DFT results

Formula	Symmetry	Functional	Remark	Mixing enthalpy with respect to C2 Li2Al2SeS3 and C2 Li2In2SeS3 [meV per atom]
InAlLi2SeS3	P1, triclinic	optB88-vdW	doubtful: it includes the strain energy of another functional's geometry	-0.479